Computed values

Crystal, Space group, System, Method, Remark, Result
Zr15WO9N16, R3, -, r2SCAN meta-GGA, -, magnetic moment per atom 0.0 μB per atom
Cu2BeSiTe4, I-42m, -, r2SCAN meta-GGA, -, magnetic moment per atom 0.0 μB per atom
Mg2IrGa, F-43m, -, r²SCAN+rVV10, -, heat of formation -0.3 eV atom⁻¹
monoclinic WO2, P21/c, -, r²SCAN+U, -, compression modulus 243 GPa
HfSn2O6, P4_2/mnm, -, DD-r²SCANH with spin-orbit coupling, -, theoretical energy gap 5.3 eV
LuAl26B54, R-3m, -, GGA-PBEsol, -, D_calc 3.50 g/cc; ΔE vs. competing phases 16 meV/atom; electronic DOS g(E_F) 0.13 per eV per atom
AgHg2GaS4, P4_2/n, -, r2SCAN meta-GGA, -, volume 29 Å3/atom
MgTiSnO2(AsO4)2, P-1, -, r²SCAN+rVV10, -, magnetic moment per atom 0.0 μB per atom
AgCd26Se26At, F-43m, -, HSEsol, -, D_calc 5.76 g/cc; ΔE vs. competing phases 17 meV/atom
Sr7CrTa4V4O24, Cmm2, -, HSE06 hybrid DFT, -, volume 12 Å3/atom
Cu4MgO5, I4/m, -, r²SCAN+rVV10, -, heat of formation -1.1 eV atom⁻¹
ReAu11Bi6Sb12Te6, P3, -, r2SCAN meta-GGA, -, heat of formation 0.0 eV atom⁻¹
AgGa6Br6Cl5, P1, -, r2SCAN meta-GGA, -, minimum directional electron effective mass 0.31 m_0; electron effective mass in the heaviest direction 1.72 m_0; energy separation to the next conduction band at the CBM 1.50 eV; smallest splitting between the lowest and next conduction bands near the conduction band minimum 1.28 eV; energy separation between the CBM and the opposite-spin conduction band edge 0.00 eV; hole effective mass in the lightest direction 0.48 m_0
Fe6Al2C, Fm-3m, -, r2SCAN meta-GGA, -, maximum local magnetic moment 2.39 μB; μ_0M_s 0.00 T; absolute spin polarisation at the Fermi level 0.00 %; min(E_non-FM) − E_FM -5 meV per magnetic atom
Ba2Cu3O6, P42_12, -, r2SCAN meta-GGA, -, D_calc 5.51 g/cc; ΔE vs. competing phases 38 meV/atom; cohesive energy of the solid 4.55 eV atom⁻¹
BaY4Au4, Immm, -, r2SCAN meta-GGA, -, volume 28 Å3/atom
BiMg2Sb3I4, R3m, -, HSE06+D3, -, theoretical minimum direct energy gap 1.62 eV; theoretical electronic band gap E_g with SOC included 0.79 eV; D_calc 5.68 g/cc; ΔE vs. competing phases 82 meV/atom
YGe3, Cmcm, "(021) surface, slab: large", "learned potential, on a structure that it relaxed and DFT didn't", -, machine-learning force field (MLFF) adsorption energy ΔE_ads of O at a geometry relaxed only with the MLFF -1.24 eV
Ca4V9C19, Cmmm, -, r2SCAN meta-GGA, the magnetic order is undecided, magnetic moment per atom 0.0 μB per atom
Mo20FeSi42, P2, compare: mixture, RPBE against the same mixture relaxed again, -, RPBE reaction energy for formation from the competing phases 45 meV/atom
Tl3TaS4, I-43m, -, r2SCAN meta-GGA, -, high-frequency dielectric constant ε_∞ (r2SCAN) 6.11
Ba2Ge4MoSi3O18, Pm, -, r2SCAN meta-GGA, -, volume 14 Å3/atom
SnGe6As, P-3m1, -, r²SCAN+rVV10, -, heat of formation 0.0 eV atom⁻¹
AuVO4, C2/c, "neutral O vacancy, O-rich", r2SCAN meta-GGA, -, defect formation energy 2.5 eV
Cd2O(OH)F(0001) surface, R-3m, -, r²SCAN+rVV10, -, IE (semilocal DFT) 7.71 eV; semilocal EA 6.31 eV
GdMg11FeSi11O36, P1, -, r2SCAN meta-GGA, -, D_calc 4.47 g/cc; ΔE vs. competing phases 273 meV/atom; cohesive energy of the solid 5.79 eV atom⁻¹
HgZnBeTe3, C222_1, -, r²SCAN+rVV10, -, magnetic moment per atom 0.0 μB per atom
IrAsSe, P2_1, -, r²SCAN+rVV10, -, heat of formation -0.6 eV atom⁻¹
Fe5Te4, P4mm, -, r2SCAN meta-GGA, -, compression modulus 35 GPa
AuVO3, Cmcm, -, HSE06 hybrid DFT, -, theoretical minimum direct energy gap 1.90 eV; theoretical electronic band gap E_g with SOC included 1.71 eV
ordered Mg0.5Cd0.5Te0.5Se0.5, R3m, -, r²SCAN+rVV10, -, heat of formation -0.9 eV atom⁻¹
KSnP, P6_3mc, -, r²SCAN+rVV10, -, heat of formation -0.5 eV atom⁻¹